First-principles data

Crystal  Case  Theory  Remark  Result
H/Si(111) at a coverage of one H on every top-layer Si atom  etch step (*Si)3SiBr + HF(g) → (*Si)2SiBrF + *SiH (HF breaking the Si-Si back bond), supercell cross-section 1.15 nm²  transition-state theory on HSE06-D3(BJ)//r2SCAN+rVV10  r2SCAN+rVV10 missed its lab check on barriers; other bonds change too  log10 of the reaction rate per free site in s⁻¹ from the gas phase at 1 Torr and 25 °C -30.8; log10 of the reaction rate per free site in s⁻¹ from the gas phase at 1 Torr and 250 °C -16.4; log10 of the reaction rate per free site in s⁻¹ from the gas phase at 1 Torr and 600 °C -8.7; decadic logarithm of the barrier-crossing rate constant in s⁻¹ from the adsorbed state at 25 °C -24.9; decadic logarithm of the barrier-crossing rate constant in s⁻¹ from the adsorbed state at 250 °C -9.3
α-cristobalite SiO2(101) with 4.9 single silanols per nm²  reaction O-WCl4* + H2O → O-WCl3(OH)* + HCl (co-reactant's ligand exchange; following O-H* + WCl5 → O-WCl4* + HCl; the grafted W is bonded to one O and one OH of the surface), 1.63 nm² cell  transition-state theory on HSE06-D3(BJ)//r2SCAN+rVV10  r2SCAN+rVV10 missed its lab check on barriers; the products lie above the transition state; the saddle may be that of another motion  log10 of the reaction rate per free site in s⁻¹ from the gas at 1 Torr and 400 °C 4.2; log k (base 10, s⁻¹) referenced to the adsorbed state, T = 100 °C -0.9; log k (base 10, s⁻¹) referenced to the adsorbed state, T = 200 °C 2.1; log k (base 10, s⁻¹) referenced to the adsorbed state, T = 300 °C 4.0; log k (base 10, s⁻¹) referenced to the adsorbed state, T = 400 °C 5.4